We ran r²SCAN+rVV10 on rhombohedral GeSb2Te4 and found that its magnetic moment is 0.00 μB per atom.

We ran r2SCAN on Ir7Mn [No. 225] and found that its magnetic moment is 0.00 μB per atom.

We ran r2SCAN on Ti2SrO5 [No. 5] and found that its magnetic moment is 0.00 μB per atom.

When AlCo3Si5 [No. 44] is calculated with r2SCAN, the magnetic moment is 0.00 μB per atom.

When Ti5WRe4 [R-3m] is calculated with r2SCAN, the magnetic moment is 0.00 μB per atom.

We ran r²SCAN+rVV10 on Ti8SrBa7O24 [No. 107] and found that its magnetic moment is 0.00 μB per atom.

We ran HSE06 on HfAg3NaS4 [No. 215] and found that its magnetic moment is 0.00 μB per atom.

When Cr11Si24Te [No. 22] is calculated with r²SCANh, the magnetic moment is 0.00 μB per atom.

When Er3TlTe2 [No. 12] is calculated with r²SCAN+rVV10 (remark: 4f moments left out), the magnetic moment is 0.00 μB per atom.

When AlGeO3 [No. 162] is calculated with PBEsol, the magnetic moment is 0.00 μB per atom.

When Zr15GeO32 [P1] is calculated with r²SCAN0, the magnetic moment is 0.00 μB per atom.

When Be3ScAs3 [No. 148] is calculated with r²SCAN+rVV10, the magnetic moment is 0.00 μB per atom.

We ran r²SCAN+U+rVV10 on CdNbOF5·4H2O [No. 4] and found that its magnetic moment is 0.00 μB per atom.

We ran r2SCAN on PdCuZn3 [Pnma] and found that its magnetic moment is 0.00 μB per atom.

When La3PI3 [No. 214] is calculated with r2SCAN, the magnetic moment is 0.00 μB per atom.

When Cu3Ga2Se6O18 [No. 14] is calculated with r2SCAN, the magnetic moment is 0.00 μB per atom.

When HgGa2Se2 [R-3m] is calculated with r²SCAN+D4, the magnetic moment is 0.00 μB per atom.

We ran r²SCAN+rVV10 on SnInCuSe4 [No. 82] and found that its magnetic moment is 0.00 μB per atom.

We ran HSEsol on BaAs2S4 [No. 14] and found that its magnetic moment is 0.00 μB per atom.

When Zr8ZnN4 [No. 87] is calculated with r2SCAN, the magnetic moment is 0.00 μB per atom.

We ran r2SCAN on AlV3H3 [No. 223] and found that its magnetic moment is 0.00 μB per atom.

We ran r²SCAN+rVV10 on HfCl4 [No. 13] and found that its magnetic moment is 0.00 μB per atom.

When CdLa2O2Se2 [No. 137] is calculated with r²SCAN+rVV10, the magnetic moment is 0.00 μB per atom.

When MoZr31N32 [No. 221] is calculated with r2SCAN, the magnetic moment is 0.00 μB per atom.

We ran r²SCAN+U+rVV10 on Au2ZnO4 [No. 141] and found that its magnetic moment is 0.00 μB per atom.

We ran r2SCAN on WBe35Se36 [No. 156] and found that its magnetic moment is 0.06 μB per atom.

When Ti5Si2C3 [No. 166] is calculated with PBEsol, the magnetic moment is 0.00 μB per atom.

We ran r²SCANh on Sn4Ga8CdMg3N16 [No. 119] and found that its magnetic moment is 0.00 μB per atom.

When SnBaO2 [No. 14] is calculated with r2SCAN, the magnetic moment is 0.00 μB per atom.

We ran r2SCAN on Sc10Ga3Te3 [P-62m] and found that its magnetic moment is 0.00 μB per atom.

We ran r2SCAN on Pt2Ba7Na3 [No. 65] and found that its magnetic moment is 0.00 μB per atom.

When NdB6 [No. 221] is calculated with r2SCAN (remark: 4f moments left out), the magnetic moment is 0.00 μB per atom.